DFT results

Compound & Symmetry & Case & Theory & Remark & Result \\
\hline
Y2PtAg & Amm2 & - & DFT (PBEsol) & - & volume per atom 22 Å3/atom \\
BaSrZnTeO6 & Cm & - & HISS & doubtful: it includes the strain energy of another functional's geometry & enthalpy of mixing ΔH$_{mix}$ from the C2/m end members Sr$_{2}$ZnTeO$_{6}$ and Ba$_{2}$ZnTeO$_{6}$ 12.20 meV/atom \\
Ag4Pd4Ge & I4/mmm & - & DFT (PBEsol) & - & lowest optical phonon frequency at Γ (imaginary shown as negative) 87.76 cm-1 \\
In$_{2}$Ga$_{2}$AlP$_{5}$ & I$\bar{4}$m2 & - & PET-OMAD-S (machine-learned potential) & - & E$_{form}$ -0.3 eV atom⁻¹ \\
Cd$_{2}$Hg$_{3}$Te$_{5}$ & R3m & - & PBE0+SOC & - & computed band gap 0.6 eV \\
Na$_{2}$MoOBr$_{5}$ & I4mm & - & r2SCAN meta-GGA & not the ground state; doubtful: it relaxed to a cell whose proportions differ from the given one's by over 8% & effective mass of electrons 1.66 m_0 \\
Nb$_{3}$MoRu$_{2}$ & P4/mmm & - & WC & doubtful & DOS within ~0.2 eV of E$_{F}$ 0.799 states/eV per atom \\
LiZn$_{2}$GaMg & I$\bar{4}$m2 & - & r2SCAN meta-GGA & - & volume per atom 19 Å3/atom \\
Zn3PdAg & C2/c & at 7.5 GPa & r2SCAN meta-GGA & - & volume per atom 14 Å3/atom \\
TaPt & P4/nmm & - & optB88-vdW & - & DOS within ~0.2 eV of E$_{F}$ 0.479 states/eV per atom; mean Fermi speed 5.514 10⁵ m/s \\
AlCo$_{3}$Pt$_{2}$ & P2/m & keeping the FeCo$_{3}$Pt$_{2}$ lattice & r2SCAN meta-GGA & doubtful: the cells may differ in a second way, such as a distortion that only some of them made, so their differences needn't come from the stated change; without LO-TO splitting & maximum zone-center phonon frequency (no LO-TO splitting) 393 cm-1 \\
Mo$_{2}$RuCu & Fm$\bar{3}$m & - & BEEF-vdW & - & DOS within ~0.2 eV of E$_{F}$ 1.392 states/eV per atom; mean Fermi speed 2.979 10⁵ m/s; isotropically averaged Drude plasma energy 5.525 eV; direction-averaged ρλ 6.291 10⁻¹⁶ Ω m² \\